Computed values

* orthorhombic VCrTe₄ (Pnma, orthorhombic): r2SCAN+rVV10 volume per atom 26.1 Å³/atom
* Cr2Si (I4/mcm): r²SCAN volume per atom 13.3 Å³/atom
* hexagonal ScB₃O₆ (P6₃/mmc, hexagonal): r2SCAN+U volume per atom 13.7 Å³/atom
* monoclinic In₄NiC₂ (P2₁/m, monoclinic): r²SCAN volume per atom 18.8 Å³/atom